First-principles data

[DFT (r2SCAN)] triclinic FeH12Si16 [P-1, No. 2]: density = 1.67 g/cm^3, signed distance to the hull of all other phases (positive above) = 144 meV/atom, cohesive energy of the solid = 3.59 eV per atom
[DFT (r2SCAN)] tetragonal Cs3IrKSi22 [P42/mmc, No. 131]: density = 3.65 g/cm^3, signed distance to the hull of all other phases (positive above) = 62 meV/atom, cohesive energy of the solid = 4.23 eV per atom, electronic DOS g(E_F) = 0.29 per eV per atom
[r2SCAN+rVV10] tetragonal ordered NbPtIn0.75Ga0.25 [I-42m, No. 121]: density = 11.09 g/cm^3, signed distance to the hull of all other phases (positive above) = 42 meV/atom, cohesive energy of the solid = 5.78 eV per atom
[r2SCAN+U] triclinic Ag23BaCdF48Ni7 [P-1, No. 2]: density = 6.10 g/cm^3, signed distance to the hull of all other phases (positive above) = 31 meV/atom
[DFT (r2SCAN)] X2-O5Sc2Si: density = 3.51 g/cm^3, signed distance to the hull of all other phases (positive above) = 15 meV/atom, cohesive energy of the solid = 6.92 eV per atom [measured: density = 3.52 g/cm³ (monoclinic C2/c, single crystal)]
[DFT (r2SCAN)] Li4GaAl3O8 [R-3m]: density = 3.92 g/cm^3, signed distance to the hull of all other phases (positive above) = 23 meV/atom, cohesive energy of the solid = 5.42 eV per atom
[r2SCAN+rVV10] orthorhombic MnReSe16W6 [Amm2, No. 38]: density = 8.73 g/cm^3, signed distance to the hull of all other phases (positive above) = 69 meV/atom, cohesive energy of the solid = 4.91 eV per atom, electronic DOS g(E_F) = 0.14 per eV per atom
[DFT (r2SCAN)] monoclinic HfNZr4 [C2/c, No. 15]: density = 7.75 g/cm^3, signed distance to the hull of all other phases (positive above) = 35 meV/atom, cohesive energy of the solid = 6.33 eV per atom, electronic DOS g(E_F) = 0.62 per eV per atom